Computed values

When HfRu6Al5 [Immm] is calculated with r²SCAN, the hafnium electric field gradient (Vzz) is -1.56 ×10²¹ V/m², the (Vxx − Vyy)/Vzz at the Hf site is 0.41, the magnitude of the Hf quadrupole coupling constant is 127 MHz and the highest-frequency Hf NQR line is 26.8 MHz. We ran r²SCAN on Sc2Ni3IrSi4 [P-4m2] and found that its scandium electric field gradient (Vzz) is 1.54 ×10²¹ V/m², its (Vxx − Vyy)/Vzz at the Sc site is 0.09, its magnitude of the Sc quadrupole coupling constant is 8.21 MHz and its highest-frequency Sc NQR line is 1.76 MHz. When Mg6AgSn5 [Cmmm] is calculated with r²SCAN, the silver electric field gradient (Vzz) is -1.85 ×10²¹ V/m² and the (Vxx − Vyy)/Vzz at the Ag site is 0.13. When Gd2YMg3Rh2Pd [Amm2] is calculated with r²SCAN, the gadolinium electric field gradient (Vzz) is 4.55 ×10²¹ V/m², the (Vxx − Vyy)/Vzz at the Gd site is 0.63, the magnitude of the Gd quadrupole coupling constant is 140 MHz, the highest-frequency Gd NQR line is 74.3 MHz, the yttrium electric field gradient (Vzz) is 2.88 ×10²¹ V/m² and the (Vxx − Vyy)/Vzz at the Y site is 0.69. We ran r²SCAN on BaPt2In2 [I4/mmm] and found that its barium electric field gradient (Vzz) is -9.00 ×10²¹ V/m², its (Vxx − Vyy)/Vzz at the Ba site is 0.00, its magnitude of the Ba quadrupole coupling constant is 51.4 MHz, its highest-frequency Ba NQR line is 25.7 MHz, its indium electric field gradient (Vzz) is 3.20 ×10²¹ V/m² and its (Vxx − Vyy)/Vzz at the In site is 0.00. When Fr4PtO4 [I4/m] is calculated with r²SCAN+rVV10, the francium electric field gradient (Vzz) is 24.3 ×10²¹ V/m², the (Vxx − Vyy)/Vzz at the Fr site is 0.08, the oxygen electric field gradient (Vzz) is 7.32 ×10²¹ V/m², the (Vxx − Vyy)/Vzz at the O site is 0.63, the magnitude of the O quadrupole coupling constant is 4.53 MHz and the highest-frequency O NQR line is 1.27 MHz. When LiTlCuF6 [C2/c] is calculated with r²SCAN+U, the copper electric field gradient (Vzz) is 29.0 ×10²¹ V/m², the (Vxx − Vyy)/Vzz at the Cu site is 0.04, the magnitude of the Cu quadrupole coupling constant is 154 MHz and the highest-frequency Cu NQR line is 77.2 MHz. When Sr2PdPt3Sn4 [P-4m2] is calculated with r²SCAN, the strontium electric field gradient (Vzz) is 1.28 ×10²¹ V/m², the (Vxx − Vyy)/Vzz at the Sr site is 0.54, the magnitude of the Sr quadrupole coupling constant is 9.44 MHz, the highest-frequency Sr NQR line is 1.53 MHz, the palladium electric field gradient (Vzz) is 4.80 ×10²¹ V/m² and the (Vxx − Vyy)/Vzz at the Pd site is 0.00. When BaPtGa6 [P4/mmm] is calculated with r²SCAN, the barium electric field gradient (Vzz) is 3.53 ×10²¹ V/m², the (Vxx − Vyy)/Vzz at the Ba site is 0.00, the magnitude of the Ba quadrupole coupling constant is 20.2 MHz and the highest-frequency Ba NQR line is 10.1 MHz. When PbCe2Si2S8 [Cc] is calculated with r²SCAN, the lead electric field gradient (Vzz) is 19.4 ×10²¹ V/m² and the (Vxx − Vyy)/Vzz at the Pb site is 0.54. When TlGdSe2 [R-3m] is calculated with r²SCAN+rVV10, the thallium electric field gradient (Vzz) is -5.79 ×10²¹ V/m², the (Vxx − Vyy)/Vzz at the Tl site is 0.00, the gadolinium electric field gradient (Vzz) is 2.22 ×10²¹ V/m², the (Vxx − Vyy)/Vzz at the Gd site is 0.06, the magnitude of the Gd quadrupole coupling constant is 68.0 MHz and the highest-frequency Gd NQR line is 34.0 MHz. When TaCrGa [Imma] is calculated with r²SCAN, the tantalum electric field gradient (Vzz) is -4.70 ×10²¹ V/m², the (Vxx − Vyy)/Vzz at the Ta site is 0.39, the magnitude of the Ta quadrupole coupling constant is 360 MHz, the highest-frequency Ta NQR line is 76.0 MHz, the chromium electric field gradient (Vzz) is 1.88 ×10²¹ V/m² and the (Vxx − Vyy)/Vzz at the Cr site is 0.29. When C20H15Br2NO [P-1] is calculated with r²SCAN+rVV10, the oxygen electric field gradient (Vzz) is -14.4 ×10²¹ V/m², the (Vxx − Vyy)/Vzz at the O site is 0.23, the magnitude of the O quadrupole coupling constant is 8.93 MHz, the highest-frequency O NQR line is 2.65 MHz, the nitrogen electric field gradient (Vzz) is 5.52 ×10²¹ V/m² and the (Vxx − Vyy)/Vzz at the N site is 0.99. We ran r²SCAN+rVV10 on C14H11BrN2O4 [P-1] and found that its bromine electric field gradient (Vzz) is 74.3 ×10²¹ V/m², its (Vxx − Vyy)/Vzz at the Br site is 0.16, its magnitude of the Br quadrupole coupling constant is 555 MHz and its highest-frequency Br NQR line is 279 MHz. When Fe2Pd6Al [Fmmm] is calculated with r²SCAN, the iron electric field gradient (Vzz) is 2.66 ×10²¹ V/m², the (Vxx − Vyy)/Vzz at the Fe site is 0.20 and the aluminum electric field gradient (Vzz) is 0.02 ×10²¹ V/m². When C25H24AgN8O3P [P1] is calculated with r²SCAN+rVV10, the silver electric field gradient (Vzz) is 16.3 ×10²¹ V/m², the (Vxx − Vyy)/Vzz at the Ag site is 0.70, the phosphorus electric field gradient (Vzz) is -8.92 ×10²¹ V/m² and the (Vxx − Vyy)/Vzz at the P site is 0.02. When Ra2UZrO6 [Fm-3m] is calculated with r²SCAN+U, the radium electric field gradient (Vzz) is 0.81 ×10²¹ V/m², the (Vxx − Vyy)/Vzz at the Ra site is 0.00, the zirconium electric field gradient (Vzz) is 0.56 ×10²¹ V/m², the (Vxx − Vyy)/Vzz at the Zr site is 0.00, the magnitude of the Zr quadrupole coupling constant is 2.39 MHz and the highest-frequency Zr NQR line is 0.716 MHz. We ran r²SCAN on TlCuPaS3 [Cmcm] and found that its thallium electric field gradient (Vzz) is 3.46 ×10²¹ V/m², its (Vxx − Vyy)/Vzz at the Tl site is 0.82, its copper electric field gradient (Vzz) is -0.84 ×10²¹ V/m², its (Vxx − Vyy)/Vzz at the Cu site is 0.52, its magnitude of the Cu quadrupole coupling constant is 4.49 MHz and its highest-frequency Cu NQR line is 2.34 MHz. When V2SiC [P6_3/mmc] is calculated with r²SCAN, the vanadium electric field gradient (Vzz) is 0.18 ×10²¹ V/m², the (Vxx − Vyy)/Vzz at the V site is 0.00, the magnitude of the V quadrupole coupling constant is 0.223 MHz, the highest-frequency V NQR line is 0.048 MHz, the silicon electric field gradient (Vzz) is -6.71 ×10²¹ V/m² and the (Vxx − Vyy)/Vzz at the Si site is 0.00. When Ag2ZnSnS4 [I-42m] is calculated with r²SCAN, the silver electric field gradient (Vzz) is -6.06 ×10²¹ V/m², the (Vxx − Vyy)/Vzz at the Ag site is 0.00, the zinc electric field gradient (Vzz) is 1.17 ×10²¹ V/m², the (Vxx − Vyy)/Vzz at the Zn site is 0.00, the magnitude of the Zn quadrupole coupling constant is 3.44 MHz and the highest-frequency Zn NQR line is 1.03 MHz. When EuRuTeO6 [P-31c] is calculated with r²SCAN, the oxygen electric field gradient (Vzz) is -9.90 ×10²¹ V/m², the (Vxx − Vyy)/Vzz at the O site is 0.92, the magnitude of the O quadrupole coupling constant is 6.13 MHz and the highest-frequency O NQR line is 1.64 MHz. We ran r²SCAN on Zr2TiSi2 [P4/mbm] and found that its zirconium electric field gradient (Vzz) is 0.91 ×10²¹ V/m², its (Vxx − Vyy)/Vzz at the Zr site is 0.20, its magnitude of the Zr quadrupole coupling constant is 3.85 MHz, its highest-frequency Zr NQR line is 1.15 MHz, its titanium electric field gradient (Vzz) is 0.41 ×10²¹ V/m² and its (Vxx − Vyy)/Vzz at the Ti site is 0.00. We ran r²SCAN+rVV10 on BaGe2Br6 [C2/m] and found that its barium electric field gradient (Vzz) is -1.00 ×10²¹ V/m², its (Vxx − Vyy)/Vzz at the Ba site is 0.68, its magnitude of the Ba quadrupole coupling constant is 5.68 MHz, its highest-frequency Ba NQR line is 3.05 MHz, its germanium electric field gradient (Vzz) is -6.25 ×10²¹ V/m² and its (Vxx − Vyy)/Vzz at the Ge site is 0.10. When HfZr2N3 [Immm] is calculated with r²SCAN, the hafnium electric field gradient (Vzz) is 6.08 ×10²¹ V/m², the (Vxx − Vyy)/Vzz at the Hf site is 0.34, the magnitude of the Hf quadrupole coupling constant is 495 MHz, the highest-frequency Hf NQR line is 105 MHz, the zirconium electric field gradient (Vzz) is -1.54 ×10²¹ V/m² and the (Vxx − Vyy)/Vzz at the Zr site is 0.39. When TbNiSi2 [Cmcm] is calculated with r²SCAN, the nickel electric field gradient (Vzz) is -0.58 ×10²¹ V/m², the (Vxx − Vyy)/Vzz at the Ni site is 0.41, the magnitude of the Ni quadrupole coupling constant is 2.26 MHz and the highest-frequency Ni NQR line is 1.16 MHz. We ran r²SCAN on Nb6CoGa [Pm-3] and found that its niobium electric field gradient (Vzz) is 13.7 ×10²¹ V/m², its (Vxx − Vyy)/Vzz at the Nb site is 0.41, its magnitude of the Nb quadrupole coupling constant is 106 MHz, its highest-frequency Nb NQR line is 17.4 MHz, its cobalt electric field gradient (Vzz) is 0.67 ×10²¹ V/m² and its (Vxx − Vyy)/Vzz at the Co site is 0.64. When Sc2NiIr3 [R-3m] is calculated with r²SCAN, the scandium electric field gradient (Vzz) is -0.70 ×10²¹ V/m², the (Vxx − Vyy)/Vzz at the Sc site is 0.00, the magnitude of the Sc quadrupole coupling constant is 3.74 MHz, the highest-frequency Sc NQR line is 0.802 MHz, the nickel electric field gradient (Vzz) is -0.96 ×10²¹ V/m² and the (Vxx − Vyy)/Vzz at the Ni site is 0.00. When CaYRh2Zn [Imm2] is calculated with r²SCAN, the rhodium electric field gradient (Vzz) is -13.4 ×10²¹ V/m², the (Vxx − Vyy)/Vzz at the Rh site is 0.65, the zinc electric field gradient (Vzz) is 9.00 ×10²¹ V/m², the (Vxx − Vyy)/Vzz at the Zn site is 0.47, the magnitude of the Zn quadrupole coupling constant is 26.6 MHz and the highest-frequency Zn NQR line is 7.66 MHz. We ran r²SCAN+rVV10 on KLaGa2I6 [R3] and found that its potassium electric field gradient (Vzz) is 0.37 ×10²¹ V/m², its (Vxx − Vyy)/Vzz at the K site is 0.00, its magnitude of the K quadrupole coupling constant is 0.536 MHz, its highest-frequency K NQR line is 0.268 MHz, its lanthanum electric field gradient (Vzz) is 0.20 ×10²¹ V/m² and its (Vxx − Vyy)/Vzz at the La site is 0.00. We ran r²SCAN+rVV10 on TlErMgBr6 [P-31c] and found that its thallium electric field gradient (Vzz) is -2.10 ×10²¹ V/m², its (Vxx − Vyy)/Vzz at the Tl site is 0.00, its magnesium electric field gradient (Vzz) is -0.114 ×10²¹ V/m², its (Vxx − Vyy)/Vzz at the Mg site is 0.00, its magnitude of the Mg quadrupole coupling constant is 0.549 MHz and its highest-frequency Mg NQR line is 0.165 MHz. We ran r²SCAN on CePS4 [I41/acd] and found that its phosphorus electric field gradient (Vzz) is 0.18 ×10²¹ V/m² and its (Vxx − Vyy)/Vzz at the P site is 0.73. When Rb2TcCl2F4 [C2/m] is calculated with r²SCAN, the rubidium electric field gradient (Vzz) is -3.08 ×10²¹ V/m², the (Vxx − Vyy)/Vzz at the Rb site is 0.44, the magnitude of the Rb quadrupole coupling constant is 9.93 MHz, the highest-frequency Rb NQR line is 5.12 MHz, the technetium electric field gradient (Vzz) is 9.95 ×10²¹ V/m² and the (Vxx − Vyy)/Vzz at the Tc site is 0.24.